Calculated properties

| crystal | system | functional | shortest H(molecule)–N(sheet) distance [angstrom] | H-H bond length in the molecule [Å] | max. atomic displacement (sheet) [angstrom] | net spin moment [μB] |
|---|---|---|---|---|---|---|
| one H2 molecule on free-standing monolayer h-BN with a four-atom hole (one N and its three neighbours) whose 6 rim atoms each carry one H | in its physisorption well | r2SCAN+rVV10 | 3.06 | 0.744 | 0.01 | 0.00 |